DFT results

When an N atom (bonded to 2 H and N, and to Hf of the surface; donating an H bond to O; one of 2 alike) of intact adsorbed N2H4 on HfO₂(001) (monoclinic, clean surface) (coverage 0.95 per nm²) is calculated with r2SCAN+rVV10 (remark: the surface is metastable, as it has a lower form), the N–H bond length is 1.02 angstrom, the N–N bond length is 1.43 angstrom, the N–Hf(surf) bond length is 2.40 angstrom, the length of the hydrogen bond donated to oxygen, measured between H and the acceptor is 2.10 angstrom and the height above the topmost non-hydrogen atom of the adsorbate-free surface is 1.1 angstrom.
When an N atom (in C8H26HfN4; bonded to H, 2 C and Hf; donating an H bond to O; one of 2 alike) of reacted Hf(NMe2)4 (turned into C8H26HfN4 (with H2 from the slab, on O)) on hydroxyl-covered β-Ga₂O₃(010) slab with 5.8 terminal and 5.8 bridging OH per nm² of surface (coverage 0.73 per nm²) is calculated with r2SCAN+rVV10 (remark: other products may be lower), the N–H bond length is 1.04 angstrom, the N–C bond length is 1.47 angstrom, the N–Hf bond length is 2.32 angstrom, the length of the hydrogen bond donated to oxygen, measured between H and the acceptor is 1.73 angstrom and the height above the topmost non-hydrogen atom of the adsorbate-free surface is 0.8 angstrom.
When a surface N atom (bonded to 2 H and Ga, and to Hf of the adsorbate; donating an H bond to N; 0.1 Å above the adsorbate-free surface's top heavy atom) beside the adsorbed product of the step N-H* + Hf(NMe2)4 → N-Hf(NMe2)3* + HNMe2 on GaN(10-10), with one NH2 on each top Ga and one H on each top N (coverage 1.01 per nm²) is calculated with r2SCAN+rVV10 (remark: the product may have lower forms), the N–H bond length is 1.02 angstrom, the N–Ga bond length is 1.92 angstrom, the d(N–Hf_ads) is 2.40 angstrom and the length of the hydrogen bond donated to nitrogen, measured between H and the acceptor is 2.29 angstrom.